DFT results

transition-state theory on r2SCAN+rVV10 run on porous organosilicate glass (SiCOH) with two methyl groups to three Si (modelled as Si27C18O45H54), reaction Si-CH3 + HBr → Si-Br + CH4 of one molecule with one Si-CH3 bond, at one 1.84 Å bond picked for a low transition state, with the attacked Si bonded to 3 O and 1 C, and the leaving C to 3 H and 1 Si at angles of 111°, 111° and 112° to the bond (remark: not checked against measurements; the glass is a bond-switching model; may be several orders of magnitude too high; no tunnelling or back reaction) finished: common logarithm of the rate constant in s⁻¹ at T = 25 °C, given a molecule neighboring the bond = -16.5, base-10 logarithm of the per-bond reaction rate in s⁻¹ under equilibrium with the gas phase (p = 1 bar, T = 25 °C) = -17.1
RPBE + harmonic transition-state theory on rescaled rev-vdW-DF2 geometries and vibrations run on sulfur out-diffusion at the Si-terminated C49-TiSi2(021) surface, axes a < c < b, 1.2 S atoms/nm², from its most stable site 2.37 to 4.73 Å deep to that up to 2.37 Å deep (remark: not checked against measurements; the real surface would probably be partly covered by its own adatoms; metastable, as a structure with a displaced host atom lies over 1 eV lower) finished: common logarithm of the first-order rate constant (s⁻¹) at 200 °C = 3.2, common logarithm of the first-order rate constant (s⁻¹) at 300 °C = 4.9, common logarithm of the first-order rate constant (s⁻¹) at 400 °C = 6.1
RPBE + harmonic transition-state theory on rescaled rev-vdW-DF2 geometries and vibrations run on inward migration of oxygen at the stepped (211) surface of iridium, 11 O adatoms per cell (15.1 per nm²), the least tightly bound one going from its lowest-energy adsorbed state to its lowest-energy absorbed state up to 2.15 Å deep, the rest staying on the surface (remark: not checked against measurements) finished: common logarithm of the first-order rate constant (s⁻¹) at 200 °C = -12.3, common logarithm of the first-order rate constant (s⁻¹) at 300 °C = -7.9, common logarithm of the first-order rate constant (s⁻¹) at 400 °C = -4.8
transition-state theory on r2SCAN+rVV10 run on a-Hf2Si2O5N2, reaction Si-O + HBr → Si-Br + H-O of one molecule with one Si-O bond, at one 1.6 Å bond picked for a low transition state and for a low product, with the attacked Si bonded to 3 O and 1 N, and the leaving O to 1 Si and 1 Hf at an angle of 137° to the bond (remark: not checked against measurements; a learned potential made the glass; other bonds change too; the search is unsure in glasses with a metal; the highest of 2 saddles; includes the molecule's move from another atom, where it may react more easily; rough, as the saddle's unstable mode wasn't resolved; the attacked bond doesn't fully break; no tunnelling or back reaction) finished: common logarithm of the rate constant in s⁻¹ at T = 400 °C, given a molecule neighboring the bond = 8.9, common logarithm of the rate constant in s⁻¹ at T = 900 °C, given a molecule neighboring the bond = 10.3